Calculated properties

We ran HSE06 on the (001) facet of TiNb10 intermetallic in C2/m (thickness t = 18.5 Å) and found that its work function is 3.65 eV.
We ran SevenNet-0 (machine-learned potential) on CoPd3 in R-3m and found that its mean atomic volume is 14.6 Å3/atom.
When TiMnPd6Zn8 intermetallic in I4/mmm is calculated with SevenNet-0 (machine-learned potential), the frequency of the highest optical mode at Γ in the computed cell is 202.9 cm-1.
When In3BiTe4 (indium bismuth telluride) in Pmmn is calculated with LDA, the DOS near EF (about ±0.4 eV) is 0.471 states/eV per atom.
When the (110) facet of MoRh3Zn2 intermetallic in P4/mmm (thickness t = 8.0 Å) is calculated with HSEsol, the work function is 4.85 eV.
We ran r2SCAN on a neutral Zn-on-N antisite in AcZn2VN4 in I-42m (32-atom cell) and found that its max. displacement of host atoms is 1.250 Å.
When BaAsF(001) surface in Cmcm (thickness t = 10.8 Å) is calculated with PBEsol, the DOS near EF (about ±0.2 eV) is 0.153 states/eV per atom.
When the (110) facet of NbN (niobium nitride) in I4_1md (thickness t = 4.1 Å) is calculated with r2SCAN, the theoretical bandgap is 0.00 eV. In experiments on bulk NbN (δ, cubic, Fm-3m), the band gap is 0 eV (a metal, no gap).
We ran PBEsol on the (001) facet of V2W5 intermetallic in C2/m (thickness t = 13.7 Å) and found that its DOS near EF (about ±0.2 eV) is 0.662 states/eV per atom.
We ran r2SCAN+rVV10 on ordered Sn0.2Ge0.8Te(010) surface in Cm (thickness t = 8.4 Å) (remark: doubtful: it includes the strain energy of another functional's geometry) and found that its γ_surf is 0.37 J/m².
We ran HISS on scandium-site hafnium (Hf(Sc)) in Heusler ScNi2In (substituted fraction x = 1/8) and found that its DOS near EF (about ±0.4 eV) is 0.421 states/eV per atom.
We ran r2SCAN on YZnAsO(11-20) surface in R-3m (thickness t = 7.8 Å) and found that its VBM depth below vacuum is 4.27 eV.
When Pb substituting for In in Au3In3Sb in R-3 (1 in 12) is calculated with HSE12s, the DOS near EF (about ±0.4 eV) is 0.322 states/eV per atom.
When a sheet of LaAuSTe in R-3m (1L) is calculated with optB86b-vdW, the work function is 5.09 eV.
When Ti2V4Pd3 in Fmm2 is calculated with r2SCAN, the mean bond length at the V site for 14-fold coordination is 2.835 Å.
When a neutral gallium monovacancy (V(Ga)) in ordered Sc0.25In0.25Ga0.5N in C2/m (32-site supercell, all Δμ = 0 relative to the elemental phases) is calculated with AM05 (remark: doubtful: it includes the strain energy of another functional's geometry), the formation enthalpy is 5.25 eV.